Ir2Ni2Y2P3 (space group I-4m2) by DFT (r2SCAN) => ⟨ε2^inter⟩ (800–2500 nm) 22